Simulation summary

| crystal | system | theory | remark | In 3d binding energy relative to the average for indium in the defect-free film [eV] |
|---|---|---|---|---|
| low-density amorphous InGaZnO₄ (5.53 g/cm³) | In atom (with a share of the trapped electrons; neighbours O at 2.22, 2.28, 2.34, 2.40 and 2.43 Å; nearest metal In at 3.03 Å; 2.95 Å from the defect) at interstitial H (charge -1; as a hydroxyl; nearest metals In at 2.6 Å, In at 2.7 Å, In at 2.9 Å, Ga at 3.1 Å and In at 3.3 Å) | r²SCAN ΔSCF | not checked against measurements; a learned potential made the glass; metals trap two of the electrons, and in HSE06 such forms are almost never as stable as charge +1; without the cell's charged background, about 0.2 eV higher per unit of positive charge | -0.39 |